{"formula": "amorphous InGaZnO4 (cooled at 270 K/ps)", "case": "O atom (bonded to 3 In and 1 Zn; 3.06 Å from the defect) at an O vacancy (charge 0; the missing O was bonded to 1 In, 1 Ga and 1 Zn; nearest metals Zn at 1.3 Å, Ga at 2.0 Å, In at 2.4 Å, Ga at 3.2 Å and Ga at 3.5 Å)", "xc": "HSE06 on r²SCAN geometries", "remark": "such values missed their lab check; a learned potential made the glass", "¹⁷O quadrupolar coupling constant C_Q [MHz]": 2.08}
{"formula": "amorphous In-Ga-Zn oxide (In:Ga:Zn = 2:1:1)", "case": "O atom (bonded to 2 In and 1 Ga at 1.87 to 2.16 Å), defect-free, quenched sample 5", "xc": "HSE06 on r²SCAN geometries", "remark": "such values missed their lab check; a learned potential made the glass", "¹⁷O quadrupolar coupling constant C_Q [MHz]": 4.70}
{"formula": "amorphous In-Ga-Zn oxide (In:Ga:Zn = 3:1:2)", "case": "O atom (bonded to 2 Ga and 2 Zn at 1.89 to 2.01 Å), defect-free, quenched sample 1", "xc": "HSE06 on r²SCAN geometries", "remark": "such values missed their lab check; a learned potential made the glass", "¹⁷O quadrupolar coupling constant C_Q [MHz]": 2.38}